Calculated properties

Within r2SCAN+rVV10//rev-vdW-DF2, the reaction CHNH* → CH* + NH* on Si-terminated CoSi2(111) (remark: not checked against measurements) is found to have a reaction energy with each species adsorbed separately of 1.09 eV.

Within r2SCAN+rVV10, the reaction [C2H5O]* + Ru(EtCp)2 → EtCp* + [C2H5O]Ru(EtCp) (Ru(EtCp)2 = bis(ethylcyclopentadienyl)ruthenium) at a full inhibitor layer of ethanol (bound by EtOH → C2H5O* + ½ H2; 5.7 per nm²), less one molecule per cell, on bare Ru(0001) (1.57 nm² cell) (remark: not checked against measurements; the separated products may be too high) is found to have a ΔEr for non-interacting reactants going to non-interacting products of 1.78 eV.

The ligand transfer O* + CF4 → O-CF3* + F*, which hands F to a top Hf atom (originally bonded to 6 O) on bare m-HfO2(-111) surface (cell area 1.31 nm²) was studied in ωB97M-V//r2SCAN+rVV10 (remark: not checked against measurements; the ligand ends on another atom), where its best-site reaction energy, ΔEr, with the separated reactants as the zero of energy equals -2.74 eV.

The reaction Cl* + H* → HCl(g) (recombinative desorption) at neighbouring atoms of two dimers in one row (Ge-Cl and Ge-H) on otherwise H-covered Ge(001)-2×1, with one P atom as the first atom's partner in its dimer (no H on P, 2.56 nm² cell) was studied in HSE06-D3(BJ)//r2SCAN+rVV10 (remark: not checked against measurements), where its energy of reaction to the separated products equals 2.24 eV, its energy change of reaction up to the adsorbed products equals 1.83 eV and its ΔE_des of the gaseous product equals 0.41 eV.

the reaction C2* → 2 C* on Mo(321) was studied in optB88-vdW//rev-vdW-DF2 (remark: not checked against measurements), where its reaction energy with each species adsorbed separately equals 0.32 eV.

Within optB88-vdW//rev-vdW-DF2, the surface reaction SiF2(CH3)2_ads → SiF2CH3_ads + CH3_ads over W(110) (remark: not checked against measurements) is found to have a reaction energy with each species adsorbed separately of -0.90 eV.

Within optB88-vdW//rev-vdW-DF2, the reaction Rh(MeCp)* → Rh(cyclo[C(CH2)CHCHCHCH])* + H* on Rh(211) (remark: this method puts whole depositions too far uphill) is found to have a reaction energy with each species adsorbed separately of -0.30 eV.

Within rev-vdW-DF2, SiCl2N(CH3)2* → N(CH3)2* + SiCl2* on the Si-terminated (10-11) surface of hexagonal MoSi2 (remark: not checked against measurements) is found to have a reaction energy with each species adsorbed separately of -0.16 eV.

The etch step H(g) → H (on its neighbour Si), with the surface's Si-Si parted (the first reaction of H• near the Si-Si back bond of (*Si)2(*SiF)SiF) on Si(100)-(2×1):F with one F on each dimer atom (cell area 1.18 nm²) was studied in rev-vdW-DF2//r2SCAN+rVV10 (remark: not checked against measurements), where its reaction energy from the separated reactants to the product equals -1.12 eV.

Within rev-vdW-DF2, the reaction Al(C2H5)3F* → Al(C2H5)2F* + C2H5* on Al-terminated Al3Ti(110) (remark: this method puts whole depositions too far uphill) is found to have a reaction energy with each species adsorbed separately of -0.22 eV.

Within optB88-vdW//rev-vdW-DF2, the reaction Al(CH3CH(CH2)CH3)2F* → Al(CH3CH(CH2)CH3)2* + F* on Al-terminated Al3Ta(110) (remark: this method puts whole depositions too far uphill) is found to have a reaction energy with each species adsorbed separately of 0.68 eV.

Within rev-vdW-DF2, the surface reaction cyclo[C(CH)CHCHCHCH](ads) → cyclo[C(C)CHCHCHCH](ads) + H(ads) on Ir(211) (remark: not checked against measurements) is found to have a reaction energy with each species adsorbed separately of -0.51 eV.

The reaction triazole → C2H2N3* + H* (by N-H scission, opening one of the surface's Si-O bonds; triazole = 1,2,4-triazole) on methylated amorphous SiO2 (a model of SiOCH), with 2.8 Si-CH3 and 1.4 OH per nm² (1.45 nm² cell) was studied in rev-vdW-DF2//r2SCAN+rVV10 (remark: not checked against measurements; one patch of a glass that a learned potential made; the slab may have a lower form), where its E(adsorbed products) − E(separated reactants) equals 0.44 eV.

Within optB88-vdW//r2SCAN+rVV10, the reaction [C2H3O2]* + Ru(dmbd)(CO)3 → [C2H3O2]Ru(dmbd)(CO)2* + CO (Ru(dmbd)(CO)3 = tricarbonyl(2,3-dimethylbutadiene)ruthenium) at a full inhibitor layer of acetic acid (bound by AcOH → C2H3O2* + ½ H2; 6.7 per nm²) on clean Cu(111) (supercell area of 1.48 nm²) (remark: not checked against measurements) is found to have an E(adsorbed products) − E(separated reactants) of 0.84 eV and a ΔEr for non-interacting reactants going to non-interacting products of 1.02 eV.

the reaction Al(CH3CH(CH2)CH3)2(Me-amd)* → Al(CH3CH(CH2)CH3)2* + Me-amd* on Al-terminated RuAl(100) (Me-amd: N,N'-dimethylacetamidinate) was studied in rev-vdW-DF2 (remark: this method puts whole depositions too far uphill), where its reaction energy with each species adsorbed separately equals -0.11 eV.

The reaction OH* + aniline → NHPh* + H2O on amorphous Ta2O5 with 4.7 OH per nm² (1.27 nm² cell) was studied in optB88-vdW//r2SCAN+rVV10 (remark: not checked against measurements; one patch of a glass that a learned potential made; the slab has a lower form), where its E(adsorbed products) − E(separated reactants) equals -0.50 eV, its ΔEr for non-interacting reactants going to non-interacting products equals 0.10 eV and its gaseous product desorption energy equals 0.60 eV.

Within r2SCAN+rVV10, the reaction Be (adatom) + In (top layer) → Be (top layer) + In (adatom) (an adatom's exchange into the top layer) on clean InN(10-10) surface (surface supercell of 1.61 nm²) (remark: not checked against measurements; a carrier lies partly on the slab's underside) is found to have a reaction energy ΔE of -1.50 eV.

The reaction SiH2Cl* → SiH* + HCl(g) (elimination from an adsorbed fragment; the group's Cl leaves with one of its own H atoms) at two bonded surface atoms (Ge-SiH2Cl and Ge-H) on otherwise H-passivated Si(110) surface (surface supercell of 1.25 nm²) was studied in rev-vdW-DF2//r2SCAN+rVV10 (remark: not checked against measurements), where its energy of reaction to the separated products equals 2.66 eV, its energy change of reaction up to the adsorbed products equals 2.39 eV and its ΔE_des of the gaseous product equals 0.27 eV.

loss of one H atom from adsorbed Nb(CH3)3Cl2 to the surface, forming Nb(CH2)(CH3)2Cl2* and H*, on Si-terminated NbSi2(10-12) was studied in RPBE//rev-vdW-DF2 (remark: this method puts whole depositions too far uphill; a bond is so stretched that an adsorbate may be little more than its pieces), where its reaction energy with each species adsorbed separately equals -1.09 eV.

Within optB88-vdW//rev-vdW-DF2, HCOOH* → CHOH* + O* on Co(0001) (remark: not checked against measurements) is found to have a reaction energy with each species adsorbed separately of -0.09 eV.

loss of one H atom from adsorbed CHOH to the surface, forming HCO* and H*, on Si-terminated NiSi2(111) was studied in optB88-vdW//rev-vdW-DF2 (remark: not checked against measurements), where its reaction energy with each species adsorbed separately equals -0.59 eV.

Within HSE06-D3(BJ)//r2SCAN+rVV10 with a CCSD(T) cluster correction, the etch step (*N)2(*NH)SiBr + H2O(g) → (*N)2SiBr(OH)···*NH2 (H2O adding across the Si-N back bond (to *NH)) on β-Si3N4(0001) with 6.0 NH2 and 6.0 NH per nm² (1.50 nm² cell) (remark: not checked against measurements; other bonds change too; the product isn't quite the equation's) is found to have a reaction energy from separated reactants to product of -1.02 eV.

Within rev-vdW-DF2, CH3C(CH2)NC(CH3)NC(CH3)CH3(ads) → CH3C(CH2)NC(CH3)NC(CH2)CH3(ads) + H(ads) on Ni-terminated δ-Ni2Si(100) (axes b < a < c) (remark: not checked against measurements) is found to have a reaction energy with each species adsorbed separately of -0.28 eV.

Within RPBE//r2SCAN+rVV10, the reaction GeH3* + H* → GeH2* + H2(g) (elimination from an adsorbed fragment; the group's H leaves with the other site's H) at the two atoms of one dimer (Ge-GeH3 and Ge-H) on otherwise hydrogen-covered germanium (001)-(2×1) surface (surface supercell of 2.56 nm²) (remark: not checked against measurements; the path's product lies well above the lowest) is found to have an energy of reaction to the separated products of 1.47 eV, an energy change of reaction up to the adsorbed products of 1.47 eV and a ΔE_des of the gaseous product of -0.01 eV.